DFT results

Calculations on the lead manganese bromide PbMnBr4 (No. 10) with HLE16 yield a harmonic mean of the directional hole effective masses of 1.201 m₀ and a largest on-site spin moment of 4.652 μB.
With r²SCAN, we obtain for In2CaTe2S2 (No. 5) a harmonic mean of the directional hole effective masses of 1.228 m₀.
Calculations on the calcium cadmium iodide Ca2CdI6 (No. 162) with rVV10 yield a harmonic mean of the directional hole effective masses of 0.582 m₀, a Hill-averaged shear modulus GH of 8.17 GPa, a polycrystalline Young's modulus (Hill) of 21.15 GPa, an elastic constant C11 of 34.16 GPa and an elastic constant C12 of 11.66 GPa.
Calculations on the calcium cadmium phosphide Ca2Cd2P3 (No. 12) with r²SCAN yield a harmonic mean of the directional hole effective masses of 0.371 m₀.
Calculations on MnBa2B2O6 (No. 12) with PBEsol (remark: not the ground state; doubtful) yield a harmonic mean of the directional hole effective masses of 1.868 m₀.
Calculations on Y3SbO6 (No. 148) with LAK (remark: doubtful) yield a harmonic mean of the directional hole effective masses of 2.162 m₀.
Calculations on the yttrium indium nitride YInN2 (No. 47) with PBEsol (remark: doubtful) yield a harmonic mean of the directional hole effective masses of 0.453 m₀.
With SCAN, we obtain for YNa2KBr5Cl (No. 1) (remark: doubtful) a harmonic mean of the directional hole effective masses of 6.429 m₀.
Calculations on a sheet of CdAt2 (R-3m) (4 layers) with TASK yield a harmonic mean of the directional hole effective masses of 0.788 m₀.
With r²SCAN+D3(BJ), we obtain for In6TeS2Se3 (No. 8) a harmonic mean of the directional hole effective masses of 0.263 m₀.
Calculations on ordered Ba0.2Ca0.8Te (No. 12) with PBEsol yield a harmonic mean of the directional hole effective masses of 0.318 m₀.
Calculations on Cs2Ni3Te4 (Fmmm) with PBEsol (remark: doubtful: the gap is so narrow that the bands may be inverted) yield a harmonic mean of the directional hole effective masses of 0.703 m₀.
With r²SCAN, we obtain for the barium manganese fluoride BaMnF6 (No. 166) (remark: doubtful) a harmonic mean of the directional hole effective masses of 4.696 m₀.
With PBEsol, we obtain for Ga2MnWO8 (Cmmm) a harmonic mean of the directional hole effective masses of 2.218 m₀, a Hill-averaged shear modulus GH of 96.71 GPa, a polycrystalline Young's modulus (Hill) of 249.3 GPa, a largest on-site spin moment of 2.461 μB, a ν_VRH of 0.289 and an isotropic aggregate VP of 6.885 km s⁻¹.
With rev-vdW-DF2, we obtain for a 2D sheet of gold gallium telluride AuGaTe2 (No. 72) (layer count 1) a harmonic mean of the directional hole effective masses of 0.243 m₀.
Calculations on Ga3Al2AsP3Sb (C2) with PBEsol (remark: doubtful) yield a harmonic mean of the directional hole effective masses of 0.221 m₀.
Calculations on Ti4Ru2NiPtBi4 (I-4) with r²SCAN yield a harmonic mean of the directional hole effective masses of 0.618 m₀ and an alloy formation enthalpy from the I-42d parent compounds Ti2RuNiBi2 and Ti2RuPtBi2 of -0.703 meV/atom.
With MVS, we obtain for Ga3BP4 (Pmm2) a harmonic mean of the directional hole effective masses of 0.262 m₀.
Calculations on the lead cadmium sulfide Pb4CdS5 (No. 79) with r²SCAN yield a harmonic mean of the directional hole effective masses of 0.366 m₀.
With EV93, we obtain for the yttrium niobium oxide YNbO4 (No. 13) a harmonic mean of the directional hole effective masses of 1.861 m₀.
With PBEsol, we obtain for the beryllium cadmium selenide Be2CdSe3 (No. 43) a harmonic mean of the directional hole effective masses of 0.383 m₀.
With HSE12, we obtain for a 2D sheet of niobium molybdenum oxide Nb2Mo2O11 (No. 166) (layer count 1) (remark: doubtful) a harmonic mean of the directional hole effective masses of 1.395 m₀.
Calculations on Ge2SnSiO8 (No. 2) with r²SCAN yield a harmonic mean of the directional hole effective masses of 1.353 m₀ and an alloy formation enthalpy from the P21/c parent compounds GeSiO4 and GeSnO4 of 39.33 meV/atom.
Calculations on Cd2Ga8P8SeS (Pm) with GAM yield a harmonic mean of the directional hole effective masses of 0.282 m₀.
With r²SCAN+rVV10, we obtain for Hg3CdGe2Te8 (No. 5) a harmonic mean of the directional hole effective masses of 0.204 m₀.
With PBEsol+D3, we obtain for a sheet of β-As2Te3 (R-3m) (1 layer) a harmonic mean of the directional hole effective masses of 0.213 m₀.
Calculations on the potassium sodium lanthanum iodide KNa2LaI6 (No. 146) with PBEsol (remark: doubtful) yield a harmonic mean of the directional hole effective masses of 1.126 m₀.
With MS1, we obtain for ordered AgTe0.5S1.5 (No. 9) a harmonic mean of the directional hole effective masses of 1.762 m₀.
With r²SCAN+D3(BJ), we obtain for ordered CdI1.25Br0.75 (No. 6) a harmonic mean of the directional hole effective masses of 0.879 m₀ and an alloy formation enthalpy from the R-3m parent compounds CdBr2 and CdI2 of 7.574 meV/atom.
Calculations on a 2D sheet of gamma-H4NI (layer count 1) with BEEF-vdW yield a harmonic mean of the directional hole effective masses of 6.146 m₀.
With r²SCAN, we obtain for SnCo4Mn4Ti4Ge3 (No. 215) (remark: doubtful: the gap is so narrow that the bands may be inverted) a harmonic mean of the directional hole effective masses of 0.415 m₀.
With WC, we obtain for Sr2ZnAsBi (No. 36) (remark: doubtful: the gap is so narrow that the bands may be inverted) a harmonic mean of the directional hole effective masses of 0.090 m₀.